At the r2SCAN level, interstitial H at the asymmetric 52.2° grain boundary (3 -4 0)/(2 -11 10) (Σ75) in bcc Mo (site ranked 190 of 210 from the most stable by a learned potential, 0.67 solute atoms per nm²) shows a smallest distance between an hydrogen atom and any molybdenum atom of 1.83 Å, a QTAIM (Bader) atomic charge of the H solute of -0.55 e and a Voronoi atomic volume at the hydrogen solute of 8.8 Å3.